Simulation summary

According to HSE06 on r2SCAN geometries, an O atom (bonded to 2 Ga and 1 Zn; 3.46 Å from the defect) at interstitial H (charge -1; as a hydroxyl; nearest metals Zn at 2.3 Å, Zn at 2.4 Å, Ga at 2.5 Å, Ga at 2.6 Å and Zn at 2.7 Å) in In-Ga-Zn oxide (amorphous, 2:3:1 metal atomic ratio) (remark: such values missed their lab check; a learned potential made the glass; metals trap two of the electrons, and in HSE06 such forms are almost never as stable as charge +1) has a ¹⁷O quadrupolar coupling constant C_Q of 6.33 MHz.